First-principles data

* WPt2Cu in P4/mmm: PET-OMat-S (machine-learned potential) formation energy -0.3 eV per atom
* Sr2NF in Fd-3m: LDA volume 18 Å³ per atom